{"formula": "a-Al2O3 on a-InGaZnO4", "case": "In atom (bonded to 5 O at 2.07 to 2.37 Å and 1 N at 2.29 Å; bonded to the added N; 0.5 Å into the amorphous Al2O3 from the interface) at an O vacancy with added N (charge +5; 1.8 Å into the amorphous Al2O3 from the interface) in a stack", "xc": "HSE06", "remark": "one small model of the interface; includes a wider rearrangement of the stack; an unsure alignment; atoms move off their sites", "intrinsic-atomic-orbital (IAO) charge of In (ground state) [e]": 1.28}